HfTa2NbC4 (C2/m), neutral point defect Nb(Ta), 32-site supercell by vdW-DF => density of states within about 0.4 eV of the Fermi energy 0.311 states/eV per atom
GaAlSb2 (11-20) (R3m), 6.5 Å thick film by LDA => vacuum work function 5.00 eV
Si2CGe (R3m) by PBE+D3(BJ) => density of states within about 0.2 eV of the Fermi energy 0.230 states/eV per atom, average band velocity magnitude at EF 8.417 10⁵ m/s
Co (cobalt) (Fm-3m), (001) surface plane, 3.5 Å thick film by PW91 => net magnetization 1.80 Bohr magnetons per atom
GeSiO4 (001) (P2_1/c), 7.1 Å thick film by RPBE => electron affinity 3.92 eV
CuPt-ordered InGaAs2 (R3m), (11-20) surface, 6.2 Å film by HSE06 => ionization potential 5.34 eV
LuHf2Zr (11-20) (P-6m2), 4.8 Å thick film by PBEsol => density of states within about 0.2 eV of the Fermi energy 1.516 states/eV per atom
V2Cl3Br3, point defect S(Cl) in a sheet, doped with 8.33% sulfur by HSE06 (remark: doubtful: the cells may differ in a second way, such as a distortion that only some of them made, so their differences needn't come from the stated change) => calculated maximum gap around the Fermi energy 2.131 eV, calculated HOMO-LUMO energy gap ΔEHL 2.131 eV